Calculated properties

Q: What does r²SCAN+rVV10 give for Ca4N2S (Pnma)?
A: The enthalpy of formation is -1.5 eV atom⁻¹.

Task: estimate the r²SCAN+rVV10 with HSE06 band edges result for cubic CuI(100) on BaSnO3(100), coincidence cell 2.
Answer: VBM of CuI relative to BaSnO3 1.53 eV and CBM of CuI relative to BaSnO3 1.50 eV